Within r2SCAN, Mg2Pd5Sb (space group Pbam) is found to have an unscreened plasma frequency of 3.57 eV, a root mean square (RMS) electron velocity on the Fermi surface of 4.38 ×10⁵ m/s, a product of resistivity and mean free path of 18.7 ×10⁻¹⁶ Ω m², a min. plasma freq. of 3.22 eV, a maximum Drude plasma frequency of 3.84 eV and a resistivity × MFP along the best axis of 16.2 ×10⁻¹⁶ Ω m².
Within r2SCAN, TaHf₄ScGe₄ (space group P4/m) is found to have an unscreened plasma frequency of 2.93 eV, a root mean square (RMS) electron velocity on the Fermi surface of 3.28 ×10⁵ m/s, a product of resistivity and mean free path of 20.1 ×10⁻¹⁶ Ω m², a min. plasma freq. of 2.89 eV, a maximum Drude plasma frequency of 3.01 eV and a resistivity × MFP along the best axis of 20.0 ×10⁻¹⁶ Ω m².
Cu₄ScY (space group F4̄3m) was studied in r2SCAN, where its unscreened plasma frequency equals 5.10 eV, its root mean square (RMS) electron velocity on the Fermi surface equals 4.38 ×10⁵ m/s and its product of resistivity and mean free path equals 8.58 ×10⁻¹⁶ Ω m².
Bi₂Sn₂Au₃ (space group C2/m) was studied in r²SCAN+rVV10, where its unscreened plasma frequency equals 5.49 eV, its root mean square (RMS) electron velocity on the Fermi surface equals 9.00 ×10⁵ m/s, its product of resistivity and mean free path equals 15.8 ×10⁻¹⁶ Ω m², its min. plasma freq. equals 4.25 eV, its maximum Drude plasma frequency equals 6.11 eV and its resistivity × MFP along the best axis equals 12.9 ×10⁻¹⁶ Ω m².
Within r²SCAN+U, CrNiAsO₆ (space group P4₂nm) is found to have an unscreened plasma frequency of 0.54 eV, a root mean square (RMS) electron velocity on the Fermi surface of 1.05 ×10⁵ m/s, a product of resistivity and mean free path of 203 ×10⁻¹⁶ Ω m², a min. plasma freq. of 0.32 eV, a maximum Drude plasma frequency of 0.62 eV and a resistivity × MFP along the best axis of 159 ×10⁻¹⁶ Ω m².
AgTe₂Se₄ (space group P1̄) was studied in r²SCAN+rVV10, where its unscreened plasma frequency equals 2.94 eV, its root mean square (RMS) electron velocity on the Fermi surface equals 4.86 ×10⁵ m/s, its product of resistivity and mean free path equals 30.3 ×10⁻¹⁶ Ω m², its min. plasma freq. equals 2.41 eV, its maximum Drude plasma frequency equals 3.42 eV and its resistivity × MFP along the best axis equals 22.3 ×10⁻¹⁶ Ω m².
Ca5La (space group P4/mmm) was studied in r2SCAN, where its unscreened plasma frequency equals 2.45 eV, its root mean square (RMS) electron velocity on the Fermi surface equals 2.93 ×10⁵ m/s, its product of resistivity and mean free path equals 26.5 ×10⁻¹⁶ Ω m², its min. plasma freq. equals 2.01 eV, its maximum Drude plasma frequency equals 2.65 eV and its resistivity × MFP along the best axis equals 23.5 ×10⁻¹⁶ Ω m².
Within r2SCAN, Al₂Au₂MgSc (space group P3̄m1) is found to have an unscreened plasma frequency of 5.49 eV, a root mean square (RMS) electron velocity on the Fermi surface of 7.43 ×10⁵ m/s, a product of resistivity and mean free path of 13.1 ×10⁻¹⁶ Ω m², a min. plasma freq. of 4.89 eV, a maximum Drude plasma frequency of 6.52 eV and a resistivity × MFP along the best axis of 9.93 ×10⁻¹⁶ Ω m².